Simulation summary

r2SCAN meta-GGA run on intermetallic MgCu6Al6 (Immm) finished: energy of formation = -0.22 eV per atom
r2SCAN meta-GGA run on Nb2FeB2 (niobium iron boride) (P4/mbm), (310)-oriented surface finished: work function = 4.26 eV
r2SCAN meta-GGA run on KMgAs (potassium magnesium arsenide) (P4/nmm) finished: net moment = 0.00 μB per atom
derived from the RPA on the spins' coupling (on r2SCAN+U's orbitals) run on MgCoAs2O7 (C2) (remark: too small to rank the orders) finished: lead of the best antiparallel order over parallel spins by the RPA = 0.6 meV per magnetic atom
AFQMC on the volume (with the RPA's size correction) run on Ba3SrN2F2 (Cm) finished: volume by AFQMC = 21.66 Å³ per atom, correction by AFQMC to the volume = -0.9 %, bulk modulus by AFQMC = 51 GPa
HSE06 hybrid DFT run on Gd3TcO7 (gadolinium technetium oxide) (Cmcm) finished: calculated band gap = 1.67 eV
HSE06 hybrid DFT run on elpasolite Rb2NaAlF6 (Fm-3m) finished: calculated least direct gap = 9.46 eV
r2SCAN meta-GGA run on ordered Mg0.75Zn0.25O (Cm) finished: density = 3.56 g/cm³, energy above competing phases = 82 meV/atom, cohesive energy = 4.80 eV/atom
r2SCAN meta-GGA run on Ti2BC (Cmcm) finished: net moment = 0.00 μB per atom
r2SCAN+DMFT at 600 K, paramagnetic run on Al2Ti7O15 (aluminum titanium oxide) (C2/m) finished: largest instantaneous local moment along one axis by DMFT = 1.31 μB, paramagnet's largest lasting local moment along one axis by DMFT = 0.54 μB, paramagnet's gap by DMFT = 0.0 eV
r2SCAN meta-GGA run on V2Cr2C3 (vanadium chromium carbide) (C2/m), (31-1)-oriented surface finished: work function = 4.38 eV
DD-r2SCANH with spin-orbit coupling run on Sr6Y2Ga4O15 (strontium yttrium gallium oxide) (P2/c) finished: excess of the least direct gap over the band gap by DD-r2SCANH = 0.00 eV
r2SCAN+rVV10 run on LaTe3 (Cmcm), (010) surface finished: surface energy = 0.18 J/m²
r2SCAN meta-GGA run on Nb4CoSi (niobium cobalt silicide) (P4/mcc), (112)-oriented surface, non-spin-polarized finished: work function = 4.14 eV
r2SCAN meta-GGA run on CaMo6Se8 (R-3) finished: net moment = 0.00 μB per atom
r2SCAN meta-GGA run on CoNb3S6 (cobalt niobium sulfide) (P6322) finished: energy of formation = -1.20 eV per atom